a collision-limit estimate on CCSD(T)//PBE0-D3(BJ) with Lindemann falloff gives the gas-phase reaction Ru(PF3)5 → Ru(PF3)4 + PF3 (remark: not checked against measurements) an upper bound on the rate constant as log10(k/s⁻¹), 300 °C, 100 Pa N₂ of 3.2. rev-vdW-DF2//r2SCAN+rVV10 predicts that an inhibitor layer of ethanethiol (bound by EtSH + NH2* → C2H5S* + NH3) on amorphous Si₃N₄ surface with 4.3 NH₂ nm⁻² and 4.3 NH nm⁻² (1.16 nm² of surface per supercell) (remark: r2SCAN+rVV10 missed its lab check on layers' densities and losses; one patch of a glass that a learned potential made; the slab has a lower form; this layer may not form) has a ΔE per molecule added, θ = 0 → 0.9 nm⁻² of -0.34 eV, a ΔE per molecule added, θ = 0.9 → 1.7 nm⁻² of -0.20 eV, a ΔE per molecule added, θ = 1.7 → 2.6 nm⁻² of -0.20 eV, a ΔE per molecule added, θ = 2.6 → 3.4 nm⁻² of -0.13 eV and a ΔE per molecule added, θ = 3.4 → 4.3 nm⁻² of 0.46 eV. DFT-r2SCAN gives an In atom (bonded to 6 O; 3.15 Å from the defect) at interstitial H (charge +1; as a hydroxyl; nearest metals Zn at 2.4 Å, Zn at 2.5 Å, Zn at 2.7 Å, In at 3.1 Å and Ga at 3.4 Å) in amorphous InGaZnO4 of low density (5.53 g/cm³) (remark: not checked against measurements; a learned potential made the glass; includes a lasting rearrangement of the glass; without the cell's charged background, about 0.2 eV higher per unit of positive charge; with the core hole its sign may differ) an In 1s binding energy shift in the initial-state approximation, relative to the In mean in the pristine film of 0.12 eV and an initial-state chemical shift of the In 1s XPS binding energy from the same atom's defect-free value of 0.13 eV. rev-vdW-DF2 predicts that the reaction CH2CO* → CH2C* + O* on Mo(111) (remark: this method missed its lab check) has an activation energy from the adsorbed reactant of 0.41 eV and a transition-state level on the energy profile, with the gas-phase reactant as zero of -2.27 eV. r2SCAN+rVV10 predicts that clean α-Al₂O₃(0001) (periodic surface cell, 1.37 nm² in area) has a vacuum-referenced VBM of the slab's upper half of -6.65 eV and a lowest empty level of the top half of the slab, measured from vacuum of -1.29 eV. r2SCAN+rVV10 predicts that one CO2 molecule in organosilica glass (SiCOH) with equimolar CH3 and Si (model composition Si₂₂C₂₂O₃₃H₆₆) (one amorphous cell, at the diffusion path's bottleneck, nearest atom 1.48 Å from its center in the gas-free matrix, minimum penetrant–matrix distance O–H 2.48 Å) (remark: not checked against measurements; the glass is a bond-switching model) has an activation energy for permeation, from the gas phase to the top of the easiest path through the glass of 0.03 eV, a diffusion energy barrier ΔE_diff (top of the easiest pathway through the glass, with the lowest-energy site as zero) of 0.42 eV and a ZPVE contribution to the permeation energy barrier of 0.03 eV. HSE06+rVV10 on r2SCAN+rVV10 geometries predicts that one Mo atom on free-standing pristine monolayer 1H-MoSe2 (remark: not checked against measurements; assumes that the spin changes freely; a lower state that displaces an atom of the sheet isn't counted) has a through-sheet diffusion barrier from the deepest site of 1.95 eV. LAK predicts that Pd₄S [#114] (r2SCAN-relaxed structure) has a specific Sharvin conductance, (001) plane of 0.254 ×10¹⁵ S/m², a specific Sharvin conductance, (100) plane of 0.389 ×10¹⁵ S/m², a specific Sharvin conductance, (110) plane of 0.411 ×10¹⁵ S/m², a specific Sharvin conductance, (101) plane of 0.349 ×10¹⁵ S/m² and a specific Sharvin conductance, (111) plane of 0.376 ×10¹⁵ S/m². RPBE//rev-vdW-DF2 predicts that the H₂O* + Br* → HBr* + OH* step on the (110) surface of W (remark: not checked against measurements) has a reaction energy E_rxn, non-interacting separate adsorbates of 1.26 eV. transition-state theory on HSE06-D3(BJ)//r2SCAN+rVV10 predicts that the reaction H2O(g) → OH* + H* (dissociative adsorption) at two neighbouring rebonded atoms at a step's foot (bare Si and bare Si) on clean silicon (001) 2×1 surface with SB steps of the rebonded type (slab model with a 4.73 nm² lateral cell) (remark: r2SCAN+rVV10 missed its lab check on barriers; the steps were kept buckled, though a level form with spins is lower in some methods) has a log10 of the rate constant in s⁻¹ from the adsorbed state at 400 °C of 12.0, a log10 of the rate constant in s⁻¹ from the adsorbed state at 600 °C of 12.1, a log10 of the rate constant in s⁻¹ from the adsorbed state at 800 °C of 12.2 and a log10 of the rate constant in s⁻¹ from the adsorbed state at 1000 °C of 12.3. HSE06 on r2SCAN+rVV10 geometries predicts that layered hexagonal (held flat) GaN with Gd on 16.7% of the cation sites (clamped to the wurtzite phase's (0001) plane at -3% biaxial strain, one quasi-random Ga40Gd8N48 cell) (remark: not checked against measurements) has a relative energy with respect to the wurtzite film of 515.6 meV per formula unit. ωB97M-V/SMD//B3LYP-D4 gives the fifth transition state in the aqueous cleavage of the Si-N bond of Si(SiH3)(NH2)2-NHSiH3 (a cluster model of silicon-rich nitride) by HF2⁻ (3 further explicit waters, etchant at 1 mol/L, associative path; at this point: Si-N breaks) a Wiberg bond index of the Si–N bond to the leaving group of 0.14, an intrinsic atomic orbital partial charge on the central silicon atom of 1.53 e and a net atomic charge of the leaving N from IAO population analysis of -0.98 e. ωB97M-V/SMD//B3LYP-D4 predicts that the third intermediate in the aqueous cleavage of the Si-N bond of SiF-NH at a corner of the cage Si4(NH)6, whose other corners bear H (a cluster model of silicon nitride) by water (helped by H3PO4) (3 further explicit waters, etchant at 1 mol/L, associative path; at this point: adduct) has a Wiberg bond index of the Si–N bond to the leaving group of 0.56, an intrinsic atomic orbital partial charge on the central silicon atom of 1.83 e, a net atomic charge of the leaving N from IAO population analysis of -0.98 e and a Wiberg bond index of the newly formed Si–O bond of 0.73. rev-vdW-DF2 on r2SCAN+rVV10 geometries predicts that the reaction Si-Si + HF → Si-F + H-Si of one molecule with one Si-Si bond in hydrogenated amorphous silicon, with 10% H (modelled as H12Si108) (at one 2.45 Å bond picked for a low transition state, with the attacked Si bonded to 4 Si, and the leaving Si to 4 Si at angles of 102°, 114° and 118° to the bond) (remark: barely checked against measurements; a learned potential made the glass; other bonds change too; probably about 0.2 eV too low, to judge by coupled cluster on molecules; the highest of 4 saddles; a higher saddle may lie on the way) has an ETS − E(lowest state of the molecule beside the bond) of 0.70 eV. scalar-relativistic Hartree-Fock predicts that an isolated pair of neutral K and Bi atoms (lowest electronic state found, head-on collision, by centre-of-mass energy) (remark: not checked against measurements) has a closest-approach distance at 300 eV of 0.905 Å, a closest-approach distance at 1000 eV of 0.646 Å and a closest-approach distance at 3000 eV of 0.4513 Å. RPBE + transition-state theory with r2SCAN vibrations gives the Si-site vacancy at the Si-terminated surface of the MnP-type IrSi(011) slab (unreconstructed surface, lowest-energy termination) (remark: the same calculation in r2SCAN missed its lab check on pure metals' adatoms; the perfect crystal would probably distort at 0 K; the crystal distorts easily, so it may depend on the cell) a log10 of the defect diffusion coefficient in cm²/s at 300 °C perpendicular to [100] of -14.6.